A 2D sheet of HfSSe (C2/m) (1 layer) was studied in r2SCAN+D3(BJ), where its cleaving energy equals 0.33 J m-2.

Within rVV10, a 2D sheet of Co3IrTe8 (C2/m) (2 layers) is found to have a cleaving energy of 0.77 J m-2.

A sheet of VSnS4 (Pmn21) (2 layers) was studied in r2SCAN+rVV10, where its cleaving energy equals 0.33 J m-2.

Within HSE06+D3, a 2D sheet of ZnS2C2O6F6 (R-3) (1 layer) is found to have a cleaving energy of 0.09 J m-2.

A 2D sheet of ZrSe2Cl2 (C2/m) (1 layer) was studied in r2SCAN+D3(BJ), where its cleaving energy equals 0.26 J m-2.

Within HSE06+D3, a 2D sheet of Mg2BrI3 (Pm) (2 layers) is found to have a cleaving energy of 0.13 J m-2.

A 2D sheet of HfS2 (R-3m) (2 layers) was studied in MACE-MPA-0+D3(BJ) (machine-learned potential), where its cleaving energy equals 0.36 J m-2.

A 2D sheet of Pt3Se4Te2 (Cm) (2 layers) was studied in r2SCAN+D3(BJ), where its cleaving energy equals 0.55 J m-2.

A 2D sheet of γ-H4NI (2 layers) was studied in HSE06+D3, where its cleaving energy equals 0.28 J m-2.

Within BEEF-vdW, a sheet of HfSn2S4Se2 (C2/m) (2 layers) is found to have a cleaving energy of 0.21 J m-2.

Within r2SCAN+D3(BJ), a 2D sheet of CuC2NH2Br (P-1) (2 layers) is found to have a cleaving energy of 0.29 J m-2.

Within MACE-MPA-0+D3(BJ) (machine-learned potential), a 2D sheet of CeH2P2O6 (P-3m1) (2 layers) is found to have a cleaving energy of 0.35 J m-2.